According to B3LYP-D4/C-PCM, the second transition state in the aqueous cleavage of the Si-H bond of SiH(SiH3)2-H (a cluster model of silicon) by HF2⁻ (6 further explicit waters, etchant at 1 mol/L, associative path; at this point: Si-H breaks and H transfer) has a Si-H distance (bond to the leaving group) of 1.908 Å and a magnitude of the imaginary frequency of 491 cm-1.

According to HSE06, the V_Zn–Cu_Zn pair in ZnO (zinc monoxide) (charge 0, spin 3/2, about C1 symmetry, nucleus: Zn with 4 O at 1.94 to 2.01 Å, 4.57 Å from the atom with the most spin) (remark: sensitive to the k-mesh; the isotropic part lacks core polarization) has an isotropic ⁶⁷Zn hyperfine coupling a of -6.34 MHz and an axial ⁶⁷Zn hyperfine coupling b (A∥ = a + 2b) of -0.58 MHz.

At the r2SCAN on r2SCAN+rVV10 geometries level, the reaction Si-H + H2 → Si-H + H2 of one molecule with one Si-H bond in hydrogenated amorphous silicon, with 10% H (modelled as H12Si108) (at one 1.5 Å bond picked for a low transition state, with the attacked Si bonded to 1 H and 3 Si, and the leaving H to 1 Si) (remark: not checked against measurements; a learned potential made the glass; some cells of the glass have a lower form) shows an energy of the molecule beside the bond before it reacts (relative to the free gas and the empty glass) of 1.35 eV.

At the RPBE//rev-vdW-DF2 level, detachment of CH3NC(CH3)NCH2 from the Ru adatom of Ru(CH3NC(CH3)NCH2)* on Ru(10-15), with CH3NC(CH3)NCH2 remaining on the surface (remark: this method puts whole depositions too far uphill) shows a reaction energy (each species adsorbed separately) of 0.15 eV.